With MACE-MPA-0 (machine-learned potential), we obtain for GaIn3S6 in R3, No. 146 ((0001)-plane biaxial strain: +3%, cell clamped out of plane) an E(ε) − E(0) of 21.56 meV per atom and a mean in-plane stress (negative in compression) of 4.940 GPa. Calculations on chalcopyrite MgSiP2 in I-42d (+1.6% uniaxial strain along [001]) with MACE-MPA-0 (machine-learned potential) yield an E(ε) − E(0) of 0.654 meV per atom and a longitudinal stress in uniaxial tension (+) or compression (−) of 0.645 GPa. With MACE-MPA-0 (machine-learned potential), we obtain for NbTaLi2O6 in R-3, No. 148 (uniaxial [11-20] strain of -1%) an E(ε) − E(0) of 0.761 meV per atom and a longitudinal stress in uniaxial tension (+) or compression (−) of -2.209 GPa. Calculations on Sn2Li2O5 in Ccc2, No. 37 (uniaxial [010] strain of +1%) with GGA-PBEsol yield an E(ε) − E(0) of 0.301 meV per atom and a longitudinal stress in uniaxial tension (+) or compression (−) of 0.667 GPa. With GFN1-xTB (tight binding), we obtain for Sn2Si3 in Imm2, No. 44 (applied [100]–[001] shear of +0.75%) an E(ε) − E(0) of 0.160 meV per atom and a shear stress of 0.255 GPa. Calculations on a sheet of SbInSe2Te (+2% equibiaxial in-plane strain) with PET-OMAD-S (machine-learned potential) yield an E(ε) − E(0) of 5.880 meV per atom and an avg. in-plane σ_2D (tension > 0) of 1.568 N/m. Calculations on Al3P2As in P3m1, No. 156 (uniaxial [0001] strain of -0.75%) with GFN1-xTB (tight binding) yield an E(ε) − E(0) of 0.432 meV per atom and a longitudinal stress in uniaxial tension (+) or compression (−) of -0.862 GPa. With PET-OMAD-S (machine-learned potential), we obtain for SnSi3C2Ge2 in Cm, No. 8 ((010) biaxial strain, ε = +1%) an E(ε) − E(0) of 1.900 meV per atom and a mean in-plane stress (negative in compression) of 1.843 GPa. Calculations on ZrHfSe4 in C2/m, No. 12 ((100) biaxial strain, ε = +0.5%) with rev-vdW-DF2 yield an E(ε) − E(0) of 0.535 meV per atom and a mean in-plane stress (negative in compression) of 0.666 GPa. With GGA-PBE, we obtain for SrPSe3 in P21/c, No. 14 ((001) biaxial strain, ε = +1.5%) an E(ε) − E(0) of 1.002 meV per atom and a mean in-plane stress (negative in compression) of 0.517 GPa. Calculations on Fe2CuNi5 in Pmmm (+1% biaxial strain in the (001) plane) with MACE-MPA-0 (machine-learned potential) yield an E(ε) − E(0) of 1.781 meV per atom and a mean in-plane stress (negative in compression) of 2.458 GPa. With PET-OMAD-S (machine-learned potential), we obtain for GeSi13 in R3m (+2% biaxial strain in the (0001) plane) an E(ε) − E(0) of 9.218 meV per atom and a mean in-plane stress (negative in compression) of 3.564 GPa.